First-principles data

ωB97M-V//ωB97X-D3(BJ) gives gaseous MoO(OH)2 (name: dihydroxooxomolybdenum) (remark: the singlet is spin-contaminated, so the true gap may differ much; a ground state's spin is unsure) an electronic energy of the singlet relative to the triplet of 0.08 eV. LAK on r2SCAN geometries gives an O atom (bonded to 2 Ga and 1 Zn at 1.84 to 2.02 Å) in amorphous ternary oxide containing gallium and zinc in a mole ratio of 1 to 1 (undefected host, quenched structure no. 2) (remark: such values missed their lab check; a learned potential made the glass) a quadrupole coupling C_Q of ¹⁷O of 4.96 MHz. r2SCAN+rVV10 gives the reaction N-[C6H12BO2]* + MoO2Cl2 → N-MoOCl2(O[C6H12BO2])* at a full inhibitor layer of pinacolborane (bound by HBpin + H* → BC6H12O2* + H2; 1.7 per nm²) on amorphous Si3N4 film surface with NH2 and NH site densities of 4.3 and 4.3 nm⁻², respectively (simulation cell cross-section 1.16 nm²) (remark: one patch of a glass that a learned potential made; the slab has a lower form) a Bader charge of the reacting N atom at the transition state of -1.60 e, a Bader charge of the reacting B atom at the transition state of 2.37 e, a Bader charge of the reacting Mo atom at the transition state of 2.51 e and a Bader charge of the reacting O atom at the transition state of -1.21 e. DD-r2SCAN gives a substitutional tungsten impurity at the aluminum site (WAl) in sapphire (aluminum oxide) (ground-state structure at each charge state q) (remark: the supercell may bias an open shell's anisotropy; not checked against measurements) a slope of the formation energy with tensile biaxial strain in the (001) plane (charge 0) of -285 meV/% and a slope of the formation energy with tensile strain under uniaxial stress along [100] (charge 0) of -101 meV/%. r2SCAN+rVV10 predicts that the reaction Si-O + HF → Si-F + H-O of one molecule with one Si-O bond in amorphous organosilicate dielectric (SiCOH) averaging 0.67 methyl groups per silicon atom (simulated as Si27C18O45H54) (transition state for one representative 1.63 Å bond, attacked Si coordinated to 3 O and 1 C, leaving O coordinated to 2 Si at 148° to that bond) (remark: the glass is a bond-switching model; the highest of 2 saddles) has an imaginary wavenumber with the rest of the glass held still of 171 cm-1, a distance from the attacked Si to the leaving O of 1.79 Å, a distance from the attacked Si to the molecule's F of 2.00 Å, a distance from the molecule's F to the transferred H of 1.33 Å and a distance from the leaving O to the transferred H of 1.07 Å. LAK + Boltzmann transport with a constant relaxation time gives AlB2 (P6/mmm) (r2SCAN structure) (remark: the same calculation in r2SCAN missed its lab check on Hall coefficients for a constant mean free path) an ordinary weak-field Hall coefficient at 295 K (negative if electron-like) (field along a) of -1.34 ×10⁻¹⁰ m³/C, an ordinary weak-field Hall coefficient at 295 K (negative if electron-like) (field along c) of 0.657 ×10⁻¹⁰ m³/C and an ordinary weak-field Hall coefficient at 295 K (negative if electron-like) (averaged over directions) of -0.673 ×10⁻¹⁰ m³/C. CCSD(T)//ωB97X-D3(BJ) predicts that the gas-phase ion-pair formation e⁻ + AlMe2Cl → AlMe2⁺ + Cl⁻ + e⁻ (remark: not checked against measurements) has a thermochemical threshold energy at 0 K of 7.92 eV. transition-state theory on ωB97M-V//r2SCAN+rVV10 with a CCSD(T) cluster correction gives the etch step (*Si)GeH(OH)2 + HF(g) → *SiH + GeHF(OH)2(g) (HF breaking the last Ge-Si back bond) on Si(111) with one H on each top Si atom (1.15 nm^2 surface supercell) (remark: r2SCAN+rVV10 missed its lab check on barriers) a log10 of the rate of crossing the barrier in s⁻¹ (from the gas at 1 Torr, per free site, 25 °C) of -26.2, a log10 of the rate of crossing the barrier in s⁻¹ (from the gas at 1 Torr, per free site, 250 °C) of -13.9, a log10 of the rate of crossing the barrier in s⁻¹ (from the gas at 1 Torr, per free site, 600 °C) of -7.3, a log10 of the rate constant of crossing the barrier in s⁻¹ (from the adsorbed state, 25 °C) of -22.6, a log10 of the rate constant of crossing the barrier in s⁻¹ (from the adsorbed state, 250 °C) of -7.5 and a log10 of the rate constant of crossing the barrier in s⁻¹ (from the adsorbed state, 600 °C) of 0.6. r2SCAN+rVV10 gives the reaction GeH4(g) → GeH3* + H* (dissociative adsorption) at the two atoms of one dimer (bare Si and bare Si) on clean Si(001)-2×1, with one Ge atom in the nearest like top site that isn't bonded to the site (2.36 nm² cell) (remark: not checked against measurements) an adsorption energy before reaction (negative if bound) of -0.53 eV and a reaction energy (from the separated reactants to the product) of -2.38 eV. HSE06 on r2SCAN+rVV10 geometries predicts that wurtzite GaN with Zn on 16.7% of the cation sites and Si on 16.7% of the cation sites (stress-free, one quasi-random Ga32Zn8Si8N48 cell, uniform polarization reversal through the layered hexagonal structure) has a calculated band gap (at the transition state) of 2.55 eV. ωB97M-V//ωB97X-D3(BJ) gives the gas-phase dissociation PdCp(OH)⁺ → Pd(OH) + Cp⁺ (remark: not checked against measurements) a dissociation energy at 0 K of 2.92 eV. HSE06-D3(BJ)//r2SCAN+rVV10 with a ωB97M-V cluster correction gives the reaction SiH4(g) + H* → SiH3* + H2(g) (exchange with a surface group; the molecule's Si atom gives one of its own H atoms to the leaving group, and takes the surface's) at a surface C atom on (000-1)-oriented 4H-SiC with its surface capped by H atoms (slab area 0.98 nm² per cell) (remark: not checked against measurements) an adsorption energy before reaction (negative if bound) of -0.22 eV, a reaction energy (from the separated reactants to the separated products) of -0.29 eV, a reaction energy (from the separated reactants to the adsorbed products, before desorption) of -0.35 eV and a desorption energy of the gaseous product of 0.05 eV. GGA-PBEsol predicts that a molybdenum interstitial (Mo(i)) in hafnia (HfO2) (Pca21) (ground-state configuration along the migration path) (remark: a rival form or path lies close; not checked against measurements) has a lowest principal value of the elastic dipole (positive if it expands the crystal) (charge +2, Fermi level at the valence band top) of 13.9 eV, a middle principal value of the elastic dipole (positive if it expands the crystal) (charge +2, Fermi level at the valence band top) of 21.3 eV and a highest principal value of the elastic dipole (positive if it expands the crystal) (charge +2, Fermi level at the valence band top) of 26.3 eV. HSE06 on r2SCAN geometries predicts that an O atom (bonded to 3 In and 1 Ga; 2.84 Å from the defect) at an O vacancy holding one H (charge +1; as H on metal; the missing O was bonded to 2 In and 1 Ga; nearest metals In at 2.0 Å, In at 2.1 Å, Ga at 2.8 Å, In at 3.1 Å and Ga at 3.2 Å) in amorphous ternary oxide containing indium and gallium in a mole ratio of 2 to 1 (remark: such values missed their lab check; a learned potential made the glass; includes a lasting rearrangement of the glass) has a quadrupole coupling C_Q of ¹⁷O of 2.45 MHz. r2SCAN-D4//PBE0-D3(BJ) predicts that the gas-phase reaction MoEt6 + H2O → MoEt5(OH) + C2H6 (remark: not checked against measurements) has a reaction enthalpy at 298 K of -139.1 kJ/mol. PBE0-D3(BJ) gives the gas-phase reaction TeHBr → TeH + Br (remark: spin-orbit coupling is treated only roughly) a bond dissociation enthalpy at 298 K of 205.8 kJ/mol and a reaction entropy at 298 K and 1 bar of 104 J/(mol K).